orthorhombic BaSi2 (#62); r2SCAN; computed largest energy gap near the Fermi level: 1.035 eV; computed E_LUMO − E_HOMO: 1.035 eV [lab value: band gap = 1.3 eV (orthorhombic BaSi2 type, 300 K, indirect)]
ordered In0.4Al0.6P0.2As0.8 (#160); revM11; computed largest energy gap near the Fermi level: 5.820 eV; computed E_LUMO − E_HOMO: 5.820 eV
WIr2Ga (P4/mmm); r2SCAN+SOC; density of electronic states g(E) within roughly 0.2 eV on either side of the Fermi level: 0.335 states/eV per atom; average Fermi velocity: 6.758 10⁵ m/s
Al2Ca6O (#12), N at the O position (N_O), 1 of 4 replaced; r2SCAN; energy of substitution: 3.38 eV
Cs2ZrCl4Br2 (C2/m), (001) surface, 12.2 Å film; r2SCAN; ionization potential: 6.79 eV
AgPd5InSb (I4mm); PBEsol (remark: doubtful: the cell and its end members may not have kept one structure); formation energy referenced to the I4/mmm phases of Ag6InSb and Pd6InSb: -47.50 meV per atom
Cu4P2Sc, (11-20) surface slab, thickness t ≈ 8 Å (ordered-cell indices), Ag substitution at the outermost Cu sites; LDA; work function φ: 4.73 eV
CuNbSe2 (#186); r2SCAN; average volume per atom: 18.9 Å³/atom